Calculated properties

wurtzite GaN, Mg_Ga–Si_Ga pair, q = 0, point group C1
functional: HSE06 at r²SCAN's lattice
mean separation of the defect's silicon atom from 4 neighbouring nitrogen atoms: 1.777 Å